First-principles data

TaSi₂ [P6₂22, No. 180], freestanding 1.13 nm thick membrane with (10-11) surface orientation, made, 29-atomic-layer slab with two Si-terminated surfaces, each cleaved 0.67 Å above the underlying Si layer; RPBE on rescaled r2SCAN geometries (remark: this method missed its lab check on elements' work functions); WF 4.99 eV
uncovered GaN (10-10) crystal face, etch step CF3I(g) → CF3 (on 1 Ga) + I (on 1 Ga), where the CF3 is held only through its F, with no bond from its C to the surface (CF3I breaking its C-I bond), supercell cross-section 0.99 nm²; HSE06-D3(BJ)//r2SCAN+rVV10 (remark: not checked against measurements); barrier height ΔE‡ above the adsorbed pre-reaction complex 1.33 eV; relative TS energy (separated reactants = 0) 0.25 eV; overall energy barrier (largest rise from any state to a later one) 1.33 eV
MnCl₂ (bulk) [R-3m], etch reaction MnCl2(s) + 2 CH3CN(g) → MnCl2(CH3CN)2(g); r2SCAN+rVV10; overall reaction energy, normalized per atom removed 0.67 eV
aqueous cleavage of the Si-Si bond of SiH2(NH2)-SiH3 (a cluster model of silicon-rich nitride) by F⁻, associative attack at 1 molar etchant, with 3 more water molecules included explicitly; LC-ωPBE-D3(BJ)/SMD//B3LYP-D4 (remark: this method missed its lab check; the change with temperature is unreliable); log10(k_Eyring/s⁻¹) per bond at 80 °C with 1 mol/L etchant 0.2
amorphous HfO2 with 6.7 OH per nm², surface Hf atom (bonded to 7 O, and to Si of the adsorbate; 3.3 Å below the adsorbate-free surface's top heavy atom) beside intact adsorbed SiH2, coverage 0.84 per nm²; r2SCAN ΔSCF on r2SCAN+rVV10 geometries (remark: its lab check passed, but had no case like this; one small patch, and a learned potential made the glass; at best metastable, as a reacted form is lower; a bond of the surface opens; less sure for a transition metal in a compound); XPS chemical shift of Hf 4f7/2 from the substrate component -0.57 eV; ΔBE_initial(Hf 4f7/2) vs. substrate peak -0.26 eV; final-state component of the Hf 4f7/2 CLS (referenced to the substrate line) -0.31 eV
the gas-phase protolysis GeH4 + CH3CH2OH → GeH3OCH2CH3 + H2; r2SCAN-D4//ωB97X-D3(BJ); reaction enthalpy ΔHr (298 K) -17.1 kJ mol⁻¹
dmap* + H₂O₂* → Hdmap* + OOH* on Ni(111), Hdmap: 1-dimethylamino-2-propanol, dmap: 1-dimethylamino-2-propoxide; rev-vdW-DF2 (remark: this method missed its lab check; close to its periodic image, so may depend on the cell's size; no saddle was found on the path; a reactant or product has no intact minimum; further bonds break past the saddle); maximum energy along the proposed reaction path, relative to the separately adsorbed reactants 0.24 eV
antiferrodistortive SrTiO₃, Re_{Ti} defect, net spin moment: 0 μB for charge +3, 1 μB for charge +2; hybrid DFT (HSE06) (remark: the carrier changes its orbital on the way; depends on the cell's size; may include a distortion of the host itself; from an extrapolated curve; such barriers missed their lab check, and real ones can be far lower); Eb,n (classical, CC diagram, q = +3 before capture) 0.03 eV